Formula; Symmetry; System; Functional; Result; measured
CrPb2O5; C2/m, #12; under uniaxial strain of -0.8% in the [100] direction; PBEsol; "E_strain 0.206 meV per atom; longitudinal stress in uniaxial tension (+) or compression (−) -0.528 GPa"; -
K2Mn9O19; C2/m; -; PBE+U; "a-axis lattice constant 12.46 Å; unit-cell edge length b 3.917 Å; lattice constant c 15.14 Å; β (conventional cell) 105.0 °"; -
TiReS2Se2; P-6m2, #187; biaxial ε∥ = -0.75%, (0001) plane; PBE+D3(BJ); cell volume per atom 18 Å3/atom; -
rutile NiF2; P42/mnm; -; PBEsol; "hole eff. mass (directional harmonic avg.) 5.779 mₑ; maximum spin magnetic moment on a single atom 1.562 μ_B"; ordered moment = 2 μB (rutile, for Ni)
ordered Ba0.5Ca0.5ZrO3; Amm2, #38; -; PBEsol; "density 5.284 g/cm³; average distance from each atom to its closest neighbor 2.144 Å; a-axis lattice constant 8.256 Å; unit-cell edge length b 5.833 Å; lattice constant c 5.950 Å; average of the 12 shortest interatomic distances from the Ca site 2.908 Å"; -
Rb2S3; Cmc2_1, #36; -; PBE; me* 0.61 mₑ; -
Sr2SnHfO6; P4/mmm, #123; -; MS2; calculated smallest direct gap 3.198 eV; -
fcc Y; Fm-3m, #225; -; PBEsol; "DOS within ~0.2 eV of EF 1.460 states/eV per atom; mean Fermi velocity ⟨vF⟩ 3.733 10⁵ m/s; Voigt–Reuss–Hill shear modulus 25.15 GPa; isotropic Young's modulus in the Voigt–Reuss–Hill (VRH) scheme 62.81 GPa; C11 62.24 GPa; C12 31.38 GPa"; "Y (hcp, P63/mmc): Young's modulus = 66.3 GPa (production-grade metal); Y (α, P63/mmc): shear modulus = 25.5 GPa"
LaBiAl2O6; P-3m1, #164; -; PBEsol; cell volume per atom 13 Å3/atom; -
NbMo3C2N2; P3m1, #156; biaxial ε∥ = +3.6%, (0001) plane; PBEsol; DOS within ~0.2 eV of EF 0.301 states/eV per atom; -
Mo6Mn6C; Fd-3m, #227; -; PBE; a-axis lattice constant 10.97 Å; -
TaW; Cmmm, #65; -; r2SCAN; "a-axis lattice constant 3.228 Å; unit-cell edge length b 4.615 Å; lattice constant c 4.525 Å; density 17.97 g/cm³; average distance from each atom to its closest neighbor 2.779 Å; shortest W–neighbor distance in the first coordination shell 2.779 Å"; -